crystal	case	method	remark	shift of the vacuum level from the unmodified surface (against the potential deep in the slab) [eV]
reconstructed α-cristobalite SiO2(101) with NH2, after replacing 2.5 NH2 per nm² by F	surface unit cell of 1.63 nm²	HSE06//r2SCAN+rVV10	the surface is metastable, as it has a lower form	1.28
initially bare α-MoO3(010), after replacing 0.8 O per nm² by 2 Cl each	1.29 nm² cell	HSE06//r2SCAN+rVV10	a rebuilt layer, which a real surface needn't reach; the slab may be too thin	-0.20
OH/H-terminated GaN(10-10) (OH on every top Ga, H on every top N) with 6.1 OH nm⁻² exchanged for Br	surface unit cell of 0.99 nm²	rev-vdW-DF2//r2SCAN+rVV10	-	0.97
initially clean bixbyite In2O3(111) after adsorption of 5.1 HBr/nm²	surface unit cell of 1.78 nm²	RPBE//r2SCAN+rVV10	a rebuilt layer, which a real surface needn't reach	0.88
initially clean monoclinic WO3(001) with 3.7 HBr per nm² adsorbed	surface unit cell of 1.08 nm²	RPBE//r2SCAN+rVV10	-	0.44
TiO2-terminated (001) surface of tetragonal SrTiO3, bare before adsorbing 2.5 HF per nm²	surface unit cell of 1.21 nm²	RPBE//r2SCAN+rVV10	a rebuilt layer, which a real surface needn't reach	0.61
Cl-exchanged Ge(100)-(2×1):H (one H per dimer atom) with 4.7 H per nm² converted to Cl	surface unit cell of 1.28 nm²	RPBE//r2SCAN+rVV10	r2SCAN+rVV10 missed its lab check on level shifts	1.27
formerly bare Cu2O(111) after exchanging 7.3 O per nm² for Cl at 2 Cl per O	surface unit cell of 1.24 nm²	rev-vdW-DF2//r2SCAN+rVV10	a rebuilt layer, which a real surface needn't reach	1.20
HF-modified α-Al2O3(1-102) (12.3 molecules/nm² adsorbed on the bare surface)	surface unit cell of 1.22 nm²	rev-vdW-DF2//r2SCAN+rVV10	a rebuilt layer, which a real surface needn't reach	1.18
diamond(111), with one H on each top C atom, after adsorbing 1.1 HCl per nm²	surface unit cell of 0.88 nm²	HSE06//r2SCAN+rVV10	a rebuilt layer, which a real surface needn't reach; r2SCAN+rVV10 missed its lab check on level shifts	0.38
initially bare InP(110), after adsorbing 8.2 I per nm²	1.47 nm² cell	r2SCAN+rVV10	a rebuilt layer, which a real surface needn't reach; this method missed its lab check on level shifts	1.55
F-substituted hexagonal La2O3(0001), initially bare, with 5.8 O per nm² each swapped for 2 F	surface unit cell of 1.20 nm²	HSE06//r2SCAN+rVV10	a rebuilt layer, which a real surface needn't reach; the slab may be too thin	-0.34
rearranged form of bare monoclinic ZrO2(001), after replacing 2.8 O per nm² by S	surface unit cell of 1.07 nm²	HSE06//r2SCAN+rVV10	-	0.52
AlN(0001) surface precovered with 3/4 ML NH2 and 1/4 ML NH3 atop Al, with 6.0 HCl per nm² then adsorbed	surface unit cell of 1.00 nm²	r2SCAN+rVV10	the polar slab has an unscreened field	1.49
rearranged OH-terminated amorphous InGaZnO4 after adsorption of 6.9 HCl/nm²	surface unit cell of 1.16 nm²	rev-vdW-DF2//r2SCAN+rVV10	a rebuilt layer, which a real surface needn't reach; one patch of a glass that a learned potential made	1.61
anatase TiO2(001) with 3.1 O nm⁻² substituted by S, starting from the clean surface	surface unit cell of 1.28 nm²	RPBE//r2SCAN+rVV10	the starting surface has a lower form	1.09
F-exchanged Si(100)-(2×1):Br (one Br per dimer atom) with 3.4 Br per nm² converted to F	surface unit cell of 1.18 nm²	rev-vdW-DF2//r2SCAN+rVV10	r2SCAN+rVV10 missed its lab check on level shifts	0.31
hydroxylated MgO(111), with 13.1 bridging OH per nm², after replacing 13.1 OH per nm² by Br	0.92 nm² cell	RPBE//r2SCAN+rVV10	a rebuilt layer, which a real surface needn't reach	3.70
fluorinated (110) face of rutile-phase GeO2 carrying 5.6 terminal and 5.6 bridging fluorine atoms per square nanometer, after exchange of 0.9 oxygen atoms per square nanometer for 2 F apiece	surface unit cell of 1.07 nm²	HSE06//r2SCAN+rVV10	a rebuilt layer, which a real surface needn't reach; sensitive to the slab's thickness	-0.25
fluorinated HfO2(-111) (monoclinic, rearranged, with F) + 4.6 adsorbed HF per nm²	surface unit cell of 1.31 nm²	HSE06//r2SCAN+rVV10	a rebuilt layer, which a real surface needn't reach	-1.16